First-principles data

Cl6 Cs1 Li1 Se1 in P312 by r²SCAN+rVV10 → energy spacing of the two uppermost valence bands 0.23 eV
RbDy2CuSe4 in Cmcm by r²SCAN+rVV10 → energy spacing of the two uppermost valence bands 0.07 eV
indium(II) bromide (InBr<sub>2</sub>) in Pnna by r²SCAN+rVV10 → energy spacing of the two uppermost valence bands 0.00 eV
radium cerium platinum oxide (Ra<sub>2</sub>CePtO<sub>6</sub>) in Fm-3m by r2SCAN → energy spacing of the two uppermost valence bands 0.00 eV
barium strontium calcium sulfide (Ba<sub>3</sub>SrCa<sub>2</sub>S<sub>6</sub>) in C2/m by r²SCAN+rVV10 → energy spacing of the two uppermost valence bands 0.00 eV
Cl5 F1 Rb6 in C2/m by r²SCAN+rVV10 → energy spacing of the two uppermost valence bands 0.00 eV
C22H24O2 in P-1 by r²SCAN+rVV10 → energy spacing of the two uppermost valence bands 0.13 eV
thallium lanthanum oxide (TlLa<sub>3</sub>O<sub>6</sub>) in Cmc2<sub>1</sub> by r2SCAN → energy spacing of the two uppermost valence bands 0.00 eV